Computed values

Task: estimate the DFT (r2SCAN) result for Pd2In3 in P-3m1.
Answer: lattice constant a 4.557 Å, lattice constant c 5.572 Å, density 9.235 g/cm³, mean distance to the nearest neighbour 2.757 Å and mean distance from Pd to its 11 nearest neighbours 2.892 Å
Experiment gives it a = 4.52, c = 5.49 Å (D5_13).